At the LDA level, triclinic SrMoW5S8 (#1) shows a D(E) averaged from about 0.4 eV below to about 0.4 eV above EF of 0.419 states/eV per atom.

According to r²SCAN, orthorhombic PbGa2Te4 (#66) has a calculated minimum direct band gap of 1.107 eV.

According to HSE06, TiTaRe4 (F-43m) has a D(E) averaged from about 0.2 eV below to about 0.2 eV above EF of 0.914 states/eV per atom.

At the PBEsol level, Al7PAs2Sb4 (R3m) (at 4 GPa) shows a hole conductivity effective mass (directional harmonic mean) of 0.276 m0.

According to SOGGA, cubic Co3GaC (#221) has a lowest zone-center optical phonon frequency (negative if imaginary) of 171.3 cm^-1.

When unstrained LaFeO3 (orthorhombic perovskite, Pnma) is measured, the saturation moment per atom is 0.0088 μB (single crystal, in a saturating field, weak ferromagnetic moment of canted antiferromagnet, bulk). According to HSE06, LaFeO3 (Imma) (+1.6% biaxial strain in the (001) plane) has a total magnetic moment per atom of 1.0 μB per atom.

According to GW (G0W0 from r2SCAN), monoclinic PdTeO3 (#11) (+2% biaxial strain in the (001) plane) has a calculated minimum direct band gap of 2.353 eV and a median ħω of optical transitions of 6.809 eV.

According to rVV10, triclinic C34H44 (#2) (at 3 GPa) has a calculated electronic band gap of 1.2 eV.

At the HSE06 level, monoclinic Au2CdSiS2Se2 (#5) shows a calculated minimum direct band gap of 1.610 eV, a hole conductivity effective mass (directional harmonic mean) of 0.647 m0, a modulus of rigidity (Hill average) of 10.49 GPa, a VRH Young's modulus of 28.84 GPa, an isotropic Poisson ratio (VRH) of 0.375 and a vL (polycrystal) of 2.842 km s⁻¹.

According to r²SCAN, ZrV2N (P4/nmm) has a D(E) averaged from about 0.2 eV below to about 0.2 eV above EF of 0.809 states/eV per atom.

According to r²SCAN, trigonal Ru6PtNi2 (#164) (at 3 GPa) has a unit-cell parameter a of 2.658 Å, a unit cell dimension c of 19.25 Å, a density of 12.95 g cm⁻³, a mean distance to the closest neighbouring atom of 2.590 Å, a minimum first-shell distance around Ru of 2.576 Å and a longest center-to-vertex distance in the Ru coordination polyhedron of 2.789 Å.

At the r²SCAN level, orthorhombic Y2NiPdAs2 (#26) (+1.6% uniaxial strain along [010]) shows a D(E) averaged from about 0.4 eV below to about 0.4 eV above EF of 0.350 states/eV per atom, an elastic strain energy of 1.746 meV atom⁻¹ and a uniaxial stress (tension positive) of 1.964 GPa.

At the r²SCAN level, TiMn2Fe5 (I4/mmm) (remark: doubtful) shows a D(E) averaged from about 0.2 eV below to about 0.2 eV above EF of 0.764 states/eV per atom, a near-EF spin polarization of -47.38 % and a largest local spin magnetic moment μ_spin of 3.605 Bohr magnetons.

According to PBEsol, orthorhombic CeRu2CP (#63) (+0.75% biaxial strain in the (001) plane) has an elastic strain energy of 1.720 meV atom⁻¹ and a mean in-plane stress (negative in compression) of 2.595 GPa.

According to r²SCAN, Bi2TeO6 (Cmce) (at 6 GPa) has a calculated electronic band gap of 2.2 eV.

At the SevenNet-0 (machine-learned potential) level, UCo2Ni2In (P-4m2) shows a cell volume per atom of 14 Å³ per atom.